DFT results

Calculations on C<sub>20</sub>H<sub>22</sub>CuN<sub>4</sub>O<sub>8</sub> (P-1, #2) with r2SCAN+rVV10 yield a depth of the other spin channel's band edge below the valence band maximum of 0.00 eV and an energy of the other spin channel's band edge above the conduction band minimum of 1.04 eV.
Calculations on MgNiPdO<sub>4</sub> (Imma, #74) with r2SCAN+U yield an average spin moment per Ni atom including induced moments of 2 Bohr magnetons.
With r²SCAN, we obtain for Sc<sub>2</sub>HfZr<sub>2</sub> (Cmcm, #63) a shortest Sc–Zr bond length of 3.18 angstrom, a shortest Hf–Zr bond length of 3.19 angstrom and a shortest Sc–Sc bond length of 3.19 angstrom.
Calculations on CeMo<sub>2</sub>SbO<sub>9</sub> (C2/c, #15) with r2SCAN+U shifted to the HSE06 gap yield a lowest photon energy with direct absorption coefficient α<sub>dir</sub> ≥ 1 μm⁻¹ of 2.86 eV, a computed absorption onset energy minus bandgap of 0.11 eV, a lowest photon energy with direct absorption coefficient α<sub>dir</sub> ≥ 10 μm⁻¹ of 5.28 eV, an absorption coefficient at 589 nm from direct transitions of 0.00 per μm and an ideal PCE at 0.5 μm absorber thickness (direct transitions only) of 5.4 %.
Calculations on Zn<sub>2</sub>Ga<sub>5</sub>Al<sub>4</sub> (P-1, #2) with r²SCAN yield a 11 component of the elastic stiffness tensor in Voigt notation of 92.3 GPa, a 12 component of the elastic stiffness tensor in Voigt notation of 66.3 GPa, a 13 component of the elastic stiffness tensor in Voigt notation of 73.5 GPa, a 22 component of the elastic stiffness tensor in Voigt notation of 86.2 GPa, a 23 component of the elastic stiffness tensor in Voigt notation of 55.4 GPa and a 33 component of the elastic stiffness tensor in Voigt notation of 87.8 GPa.
With r²SCAN, we obtain for Pd4Pt3Au2 (C2/m) a total magnetic moment per atom of 0.23 μB/atom.
With r2SCAN+rVV10, we obtain for Tl2GaCl3 (Immm) a ΔE<sub>f</sub> of -1.01 eV/atom.
Calculations on C<sub>12</sub>H<sub>12</sub>N<sub>2</sub>O<sub>3</sub>S (P-1, #2) with r2SCAN+rVV10 yield an energy offset between the first and second valence bands of 0.25 eV.